At the r²SCAN+SOC level, NbTi2Sn2S10 in C2/m (remark: doubtful: it includes the strain energy of another functional's geometry) shows an enthalpy of formation of -1.0 eV atom⁻¹.

According to DFT-HSE06, orthorhombic perovskite LaVO<sub>3</sub> (remark: not the ground state; doubtful: it includes the strain energy of another functional's geometry) has an enthalpy of formation of -3.2 eV atom⁻¹.

According to DFT-PBEsol, LaIrRhSnP in P4/nmm has an enthalpy of formation of -0.9 eV atom⁻¹.

According to optPBE-vdW, monoclinic Pt<sub>5</sub>Sn in C2/m (remark: doubtful: it includes the strain energy of another functional's geometry) has an enthalpy of formation of -0.2 eV atom⁻¹.

At the PET-OMAD-S (machine-learned potential) level, monoclinic La<sub>8</sub>AuZn<sub>2</sub> in C2/m shows an enthalpy of formation of -0.3 eV atom⁻¹.

At the DFT-PBEsol level, triclinic Hf<sub>2</sub>PdS<sub>6</sub> in P-1 shows an enthalpy of formation of -1.1 eV atom⁻¹.

At the PBEsol+D3(BJ) level, monoclinic In<sub>2</sub>Al in C2/c (remark: doubtful: it includes the strain energy of another functional's geometry) shows an enthalpy of formation of 0.1 eV atom⁻¹.

At the DFT (LDA) level, BiSbOS2 in P4/nmm shows an enthalpy of formation of -0.8 eV atom⁻¹.

At the DFT-HSE06 level, ZrTa2WC4 in R3m (remark: doubtful: it includes the strain energy of another functional's geometry) shows an enthalpy of formation of -0.6 eV atom⁻¹.

According to PET-OMat-S (machine-learned potential), triclinic Sc<sub>10</sub>FeRu in P-1 has an enthalpy of formation of -0.1 eV atom⁻¹.

According to DFT-r2SCAN, hexagonal HfSi<sub>2</sub> in P6<sub>2</sub>22 has an enthalpy of formation of -0.5 eV atom⁻¹.

According to MACE-MPA-0 (machine-learned potential), tetragonal Mn<sub>4</sub>Co<sub>3</sub>Ni in P4/mmm has an enthalpy of formation of -0.1 eV atom⁻¹.

At the rev-vdW-DF2 level, MgZn4S3Te2 in R3m (remark: doubtful: it includes the strain energy of another functional's geometry) shows an enthalpy of formation of -0.7 eV atom⁻¹.

According to DFT-HSE06, monoclinic Sr<sub>8</sub>TeSe<sub>3</sub>H<sub>8</sub> in C2/m has an enthalpy of formation of -1.2 eV atom⁻¹.

At the PET-OMat-S (machine-learned potential) level, monoclinic Ca<sub>4</sub>FeMn<sub>2</sub>C<sub>5</sub> in C2/m shows an enthalpy of formation of 0.0 eV atom⁻¹.

At the DFT-HSE06 level, tetragonal Ba<sub>3</sub>SiO in I4/mcm shows an enthalpy of formation of -1.3 eV atom⁻¹.

According to PET-MAD-S 1.6 (machine-learned potential), cubic Zr<sub>12</sub>Ag<sub>2</sub>ZnGa in Fm-3 has an enthalpy of formation of -0.1 eV atom⁻¹.

According to MACE-MPA-0 (machine-learned potential), tetragonal La<sub>2</sub>Pd<sub>2</sub>In in P4/mbm has an enthalpy of formation of -0.9 eV atom⁻¹.

According to MACE-MPA-0 (machine-learned potential), monoclinic La<sub>2</sub>AgP<sub>2</sub>O in C2/m has an enthalpy of formation of -1.8 eV atom⁻¹.

According to DFT-PBEsol, triclinic Y<sub>2</sub>Pd<sub>3</sub>Pt<sub>3</sub>Si in P1 has an enthalpy of formation of -1.0 eV atom⁻¹.

According to MACE-MPA-0 (machine-learned potential), hexagonal Ti<sub>6</sub>ZnAs<sub>2</sub> in P-62m has an enthalpy of formation of -0.6 eV atom⁻¹.

At the DFT-PBEsol level, rhombohedral CsRb<sub>2</sub>Au<sub>3</sub>SbAs in R3m shows an enthalpy of formation of -0.4 eV atom⁻¹.

According to MACE-MPA-0 (machine-learned potential), TiVRuSn in F-43m has an enthalpy of formation of -0.3 eV atom⁻¹.

At the DFT-r2SCAN level, orthorhombic MgAsP in Pna2<sub>1</sub> shows an enthalpy of formation of -0.4 eV atom⁻¹.